Calculated properties

trigonal Hf3Zr4TiN8 in P3m1, C substitutional on N (site 2 of 8), 4.17% C doping by DFT (PBEsol) → density of states within about 0.4 eV of the Fermi level 0.270 states/eV per atom
cubic ZrTiZn4 in F-43m, neutral Zr vacancy, 24-atom supercell by DFT (PBEsol) → density of states within about 0.4 eV of the Fermi level 0.752 states/eV per atom, spin polarisation near the Fermi level -7.34 %, largest spin moment on one atom 0.925 μB
monoclinic LaIr4Zn8 in C2/m, Hg substitutional on Zn (next to 4 Ir and 6 Zn), 1 of 16 replaced by DFT (PBEsol) → density of states within about 0.4 eV of the Fermi level 0.440 states/eV per atom
Co2AlSi2 in P-3m1, W substituting for Co, 1 in 12 by DFT (PBEsol) → density of states within about 0.4 eV of the Fermi level 0.409 states/eV per atom
orthorhombic Ta3WS6Se2 in Imm2, Te substitutional on Se, 1 of 4 replaced by r2SCAN+D3(BJ) → density of states within about 0.4 eV of the Fermi level 0.458 states/eV per atom
monoclinic Hf3CoGa3 in C2/m by r2SCAN meta-GGA → density of states within about 0.4 eV of the Fermi level 0.616 states/eV per atom
hexagonal Au3Zn in P-6m2 by HLE17 (remark: doubtful) → density of states within about 0.4 eV of the Fermi level 0.307 states/eV per atom
triclinic Ca3Pt4Zn7 in P-1, Mg substitutional on Zn (next to 3 Pt and 5 Zn), 1 of 14 replaced by DFT (PBEsol) → density of states within about 0.4 eV of the Fermi level 0.387 states/eV per atom
Sr2CaPdAl3Ge2 in Amm2 by r2SCAN meta-GGA → density of states within about 0.4 eV of the Fermi level 0.391 states/eV per atom, shear modulus (Hill average) 40.02 GPa, Young's modulus (Hill average) 98.50 GPa, energy of mixing from Ca3PdAl3Ge2 and Sr3PdAl3Ge2 in the P-62m structure 4.674 meV/atom, Poisson's ratio (Hill average) 0.231, longitudinal speed of sound in a polycrystal 5.010 km/s
cubic CaPd7 in Fm-3m by r2SCAN+SOC → density of states within about 0.4 eV of the Fermi level 1.107 states/eV per atom
cubic BaPdSn in P213 by DFT (PBEsol) → density of states within about 0.4 eV of the Fermi level 0.376 states/eV per atom
tetragonal Ti2Pt9Ge in P4/mmm by r2SCAN+rVV10 → density of states within about 0.4 eV of the Fermi level 0.497 states/eV per atom
tetragonal Mg4FeRh5 in P4/mmm by DFT (PBEsol) → density of states within about 0.4 eV of the Fermi level 0.706 states/eV per atom, spin polarisation near the Fermi level 5.53 %, largest spin moment on one atom 3.216 μB
D024 TiPt3 in P63/mmc, Pd substituting for Pt (site 1 of 2), 1 in 24 by GAM → density of states within about 0.4 eV of the Fermi level 0.513 states/eV per atom
Ta4TiWMo10 in Cmmm by TM → density of states within about 0.4 eV of the Fermi level 0.605 states/eV per atom, energy of mixing from Ta2TiMo5 and Ta2WMo5 in the I4/mmm structure -5.787 meV/atom
orthorhombic V5InBC in Imm2 by DFT (PBEsol) → density of states within about 0.4 eV of the Fermi level 0.644 states/eV per atom, shear modulus (Hill average) 83.47 GPa, Young's modulus (Hill average) 219.7 GPa, highest zone-centre vibration of the computed cell 669.4 cm⁻¹, energy of mixing from V5InC2 and V5InB2 in the Immm structure -4.495 meV/atom, Poisson's ratio (Hill average) 0.316